orthorhombic AuInGeSe3 (Cmcm) was studied in DFT (r2SCAN), where its m_h* (∥ b) equals 0.29 mₑ, its m_h* (∥ a) equals 0.86 mₑ and its hole effective mass along the c axis equals 1.1 mₑ.